Calculated properties

crystal; symmetry; case; experiment; functional; remark; result
NaSrTa₂O₆F; Imma; -; -; DFT-r2SCAN; -; "crystal density 6.71 g/cm³; energy relative to competing phases -20 meV per atom; cohesive energy 6.60 eV per atom"
Sr₂BiRhO₆; C2/m; -; -; r²SCAN with the gap of HSE06, with independent particles; -; "imaginary part of the film's refractive index at 248 nm 0.56; 248 nm refractive index (RI) of the film 2.13"
Ca3Al2P4; C2/c; -; -; DFT-HSE06; -; calculated band-gap energy 1.90 eV
Cu₂ZnGeTe₄; I4̄; -; -; Boltzmann equation in r²SCAN+rVV10; -; "Wigner coherence term as a fraction of the total lattice thermal conductivity at 300 K (r2SCAN, Boltzmann transport) 0.88 %; mean relative phonon linewidth at 300 K (BTE, r2SCAN) 1.10 %"
In₆TeO₁₂; R3̄; -; -; Boltzmann equation in r²SCAN; -; "Wigner coherence term as a fraction of the total lattice thermal conductivity at 300 K (r2SCAN, Boltzmann transport) 9.82 %; max-to-min anisotropy ratio of the phonon thermal conductivity at 300 K from r²SCAN BTE calculations 1.34; minimum over directions of the lattice thermal conductivity κl at 300 K from r2SCAN Boltzmann transport 4.56 W/(m K); mean relative phonon linewidth at 300 K (BTE, r2SCAN) 2.44 %; average κL at 300 K (BTE, r2SCAN) 5.07 W/(m K)"
Sr₂CaSi₂N₂; P2₁/m; -; -; DFT-r2SCAN; -; enthalpy of formation -0.93 eV per atom
NiAs-type CrSb; -; -; -; revTPSS; -; net magnetic moment μ 0.00 μB per atom
MgMn₄O₈; P1̄; -; -; Boltzmann equation in r²SCAN+U; -; "relative contribution of phonon coherences to the lattice thermal conductivity at 300 K (BTE, r2SCAN+U) 3.85 %; mean relative phonon linewidth at 300 K (r2SCAN+U) 1.5 %"
CdSn2As2; I41/amd; -; -; r²SCAN+rVV10; -; "ratio of the second-largest to the largest principal plasma energy 1; solar-weighted absorptance of a planar surface 64 %; T_vis (daylight, 10 nm thick film) 44 %; plasmonic quality factor −ε1/ε2 at 633 nm 0.00; reflectance at 633 nm 34 %; reflectivity difference ΔR between polarisations at λ = 633 nm 2 points"
CuTaO₃(010); C2/m; -; -; DFT-r2SCAN; -; E_surf 0.95 J m-2
Hf4CN; P-3m1; -; -; r²SCAN, from the Fermi surface; -; average unscreened plasma frequency 3.65 eV
Cs₄As₃; Cmcm; -; -; r²SCAN+rVV10; -; net magnetic moment μ 0.00 μB per atom
Sb₂Te₃; Pnma; -; Sb2Te3 (tetradymite, R-3m): band gap 0.3 eV (298 K); HSE06+D3; -; calculated band-gap energy 0.63 eV
MgGa2O4; P4122; temperature: 300, grain: 50; -; Boltzmann equation in PET-MAD, on a structure that the potential relaxed and DFT didn't; -; mean LTC in 50 nm grains at 300 K from Boltzmann transport calculations using a machine-learned force field 7.31 W/(m K)
MgNi3Si2; P63/mmc; -; -; DFT-PBEsol; -; net magnetic moment μ 0.00 μB per atom
ZnTa2O6; P42/mnm; -; -; the Bethe-Salpeter equation for an X-ray absorption spectrum (on r²SCAN's bands); at one of O's 2 sites; O K-edge XANES first-peak cross section (BSE) 1.94 Mb
zincblende MgTe; -; -; -; a fit to the RPA's screening (on r²SCAN's bands); -; inverse screening radius 1.09 Å⁻¹
epsilon carbide (Fe₃C); -; (0001) slab; -; DFT-r2SCAN; -; work function Φ 5.10 eV
In₃AlP₄; P4̄3m; -; -; strained cells' levels (r²SCAN, without spin-orbit coupling); -; conduction-band deformation potential 6.4 eV
Mn7PtN2; P4/mmm; -; -; DFT-r2SCAN; the magnetic order is undecided; "max. atomic moment 4.24 μ_B; Js 0.00 T; absolute spin polarisation at the Fermi level 0.00 %; energy by which FM order is favored over the best competing order -143 meV per magnetic atom"
YAlC; Cmcm; -; -; optB86b-vdW; -; "crystal density 4.00 g/cm³; energy relative to competing phases 191 meV per atom; DOS(EF) 0.23 per eV per atom"
CeThN₂; R3̄m; -; -; DFT-r2SCAN; -; cell volume per atom 17.1 Å³/atom
Na2GeP2; Ibam; -; -; r²SCAN+rVV10; -; "crystal density 2.64 g/cm³; energy relative to competing phases 42 meV per atom; cohesive energy 3.06 eV per atom"
Ca₅Ga₃; I4/mcm; -; -; DFT-r2SCAN; the magnetic order is undecided; "max. atomic moment 0.08 μ_B; Js 0.01 T; absolute spin polarisation at the Fermi level 12 %; energy by which FM order is favored over the best competing order 4 meV per magnetic atom"
BaYCuS₃; Cmcm; -; -; r²SCANh; -; cell volume per atom 23.1 Å³/atom
ScGaS₃(010); Cmc2₁; -; -; r²SCAN+rVV10; -; ionisation energy 6.90 eV
SrSc₂Se₄; Fd3̄m; -; -; DFT-r2SCAN; -; "m*e along the lightest axis 0.77 mₑ; heaviest principal electron mass 0.77 mₑ; energy of the next band above the CBM at the same k-point, relative to the CBM 0.00 eV; smallest splitting between the lowest and next conduction bands near the conduction band minimum 0.00 eV; energy separation between the CBM and the opposite-spin conduction band edge 0.00 eV; minimum eigenvalue of the hole effective-mass tensor 2.55 mₑ"
CaAl2P2; P63/mmc; -; -; evGW0 from r²SCAN; -; smallest direct gap from eigenvalue self-consistent GW0 2.85 eV
BiTeSe4; P2/m; -; -; rev-vdW-DF2; -; cell volume per atom 27.6 Å³/atom
As₂S₅(301); Fdd2; -; -; r²SCAN+rVV10; -; E_surf 0.12 J m-2
Ti₂VC₃; P3̄m1; -; -; DFT-r2SCAN; -; net magnetic moment μ 0.00 μB per atom
HgZnSeS; R3m; -; -; AMSET without the carriers' screening of phonons (r²SCAN's bands fitted to HSE06's, with spin-orbit coupling); -; "polar optical phonon (POP) fraction of intrinsic hole scattering at 600 K 94 %; p-type power factor anisotropy at 600 K (AMSET, best-axis peak over worst-axis value at the same doping) 1.1; maximum p-type power factor along the best axis at 600 K from AMSET 14.3 μW/(cm K²); AMSET-predicted p-type electrical conductivity at a carrier density of 10¹⁹ cm⁻³ and T = 600 K 16 S/cm; μp from AMSET at 600 K and 10¹⁹ holes/cm³ 10 cm2/V·s"